Q: What does r2SCAN+rVV10 give for a vacuum-separated HfO<sub>2</sub> (010) slab containing 6 cation layers and constructed from the monoclinic structure (space group P21/c) (with 1 × (3 O replaced by 2 N) on each face per 26 Å² cell) (remark: not checked against measurements)?
A: The vertical distance from cation layer 1 to cation layer 2, counted from the surface and averaged over the upper and lower faces is 2.445 Å, the vertical distance from cation layer 2 to cation layer 3, counted from the surface and averaged over the upper and lower faces is 2.605 Å and the vertical distance from cation layer 3 to cation layer 4, counted from the surface and averaged over the upper and lower faces is 2.592 Å.

Q: What does transition-state theory on rev-vdW-DF2//r2SCAN+rVV10 give for the reaction MoO2Cl2 → MoO2Cl* + Cl* at a full inhibitor layer of trimethylamine (bound by NMe3 → C3H8N* + ½ H2; 3.3 per nm²), less one molecule per cell, on bare molybdenum(110) (1.54 nm² cell, gas at 10 Pa) (remark: not checked against measurements; an unconfirmed saddle; its electronic state is in doubt; the product can fall back, so it assumes a further step that takes 1 s; with estimated vibrations)?
A: The log₁₀ of the net reaction rate per surface site (s⁻¹) at 250 °C, side reactions ignored is 3.7, the log₁₀ of the net reaction rate per surface site (s⁻¹) at 400 °C, side reactions ignored is 2.9 and the log₁₀ of the net reaction rate per surface site (s⁻¹) at 550 °C, side reactions ignored is 2.4.

Task: estimate the ωB97M-V//ωB97X-D3(BJ) result for gaseous Fe(CO)4 (name: tetracarbonyliron).
Answer: Fe 3d contribution to the orbital occupied by the extra electron at the optimized anion geometry 51 %, C 2p contribution to the orbital occupied by the extra electron at the optimized anion geometry 26 %, O 2p contribution to the orbital occupied by the extra electron at the optimized anion geometry 17 % and root-mean-square (RMS) radius of the orbital occupied by the extra electron in the geometry-optimized anion 1.6 Å

Q: What does ωB97M-V//ωB97X-D3(BJ) give for cleavage of the SeO–Br bond in gas-phase SeOBr (remark: not checked against measurements)?
A: The 0 K bond dissociation energy is 1.70 eV.

Q: What does CCSD(T)//ωB97X-D3(BJ) give for the gas-phase reaction CH3C(O)OH + SiH(NH2)3 → H2 + Si(NH2)3(OC(O)(CH3)) (second reactant: a molecular model of a hydride on nitride; surface modeled: silicon nitride) (remark: not checked against measurements)?
A: The Δ‡H at 298 K (singlet PES, referenced to separated reactants) is 73.0 kJ mol⁻¹.

Q: What does harmonic transition-state theory on r2SCAN+rVV10//rev-vdW-DF2 give for the reaction Ti(CH3)2Cp2* → Ti(cyclo[CCHCHCHCH])(CH3)2(Cp)* + H* on Al-terminated Al3Ti(110) (remark: the same calculation in rev-vdW-DF2 missed its lab check on barriers; it probably has a faster way to split)?
A: The log10(k<sub>f</sub>/s⁻¹) at 200 °C is 0.7, the log10(k<sub>f</sub>/s⁻¹) at 300 °C is 2.8, the log10(k<sub>f</sub>/s⁻¹) at 400 °C is 4.2, the log10(k<sub>rev</sub>/s⁻¹) at 300 °C, per site at unit coverages is 2.4 and the log₁₀ of the surface reaction probability per collision from the gas phase at 300 °C is -9.0.

Task: estimate the transition-state theory on optB88-vdW//r2SCAN+rVV10 result for HfCl4 adsorbed on a full inhibitor layer of aniline (bound by aniline → C6H6N* + ½ H2; 3.9 per nm²) on bare copper(100) (1.01 nm² cell, gas at 10 Pa) (remark: not checked against measurements; with estimated vibrations).
Answer: lg θ<sub>eq</sub> for molecular adsorption at 250 °C, with no reactions considered -6.3

Task: estimate the transition-state theory on ωB97M(2)//PBE0-D3(BJ) result for the gas-phase reaction PbH2 → Pb + H2 (remark: not checked against measurements; the products need a change of spin).
Answer: log10 of the HPL rate constant k∞ in s⁻¹ at 200 °C 2.5, log10 of the HPL rate constant k∞ in s⁻¹ at 300 °C 4.4 and log10 of the HPL rate constant k∞ in s⁻¹ at 400 °C 5.7